First-principles data

N4 Ta1 Zr4 (I4/m, no. 87), +3% equibiaxial strain in (001), other strain components zero | PBEsol | electronic density of states near the Fermi level (within about 0.2 eV) 0.370 states/eV per atom | E(ε) − E(0) 41.50 meV/atom | mean biaxial stress (tension positive) 16.26 GPa
P1 Se2 Sn2 (R-3m, no. 166) | r²SCAN+D3(BJ) | electronic density of states near the Fermi level (within about 0.2 eV) 0.237 states/eV per atom